Computed values

amorphous C72Si28 at 2.176 g/cm³ by r2SCAN+rVV10 (remark: a learned potential made the glass; this method failed its lab check; its conductivities tend to be low) -> κAF(100 K) 0.401 W/m-K, κAF(150 K) 0.626 W/m-K, κAF(200 K) 0.796 W/m-K, κAF(250 K) 0.921 W/m-K, κAF(400 K) 1.14 W/m-K, κAF(500 K) 1.21 W/m-K
an amorphous solid of 58.1% CaO, 27.1% Al2O3, 7.9% SiO2, 6.9% MgO by moles by r2SCAN+rVV10 (remark: a learned potential made the glass; this method failed its lab check; its conductivities tend to be low) -> κAF(600 K) 1.18 W/m-K